wulfenite (lead molybdate) (space group #88) was studied in derived from r²SCAN and from AFQMC on cohesion (with the RPA's size correction), where its volumetric cohesive energy from auxiliary-field quantum Monte Carlo equals 0.3578 eV/Å³.
ZnBeSi2N4 (space group I-4) was studied in derived from r²SCAN and from AFQMC on cohesion (with the RPA's size correction), where its volumetric cohesive energy from auxiliary-field quantum Monte Carlo equals 0.5789 eV/Å³.
thortveitite-type cadmium pyroarsenate (space group #12) was studied in derived from r²SCAN and from AFQMC on cohesion (with the RPA's size correction), where its volumetric cohesive energy from auxiliary-field quantum Monte Carlo equals 0.2892 eV/Å³.
Within derived from r²SCAN and from AFQMC on cohesion (with the RPA's size correction), wurtsalt N2ZnZr is found to have a volumetric cohesive energy from auxiliary-field quantum Monte Carlo of 0.4432 eV/Å³.
Within derived from r²SCAN and from AFQMC on cohesion (with the RPA's size correction), β-Y2Si2O7 (space group C2/m) is found to have a volumetric cohesive energy from auxiliary-field quantum Monte Carlo of 0.5336 eV/Å³.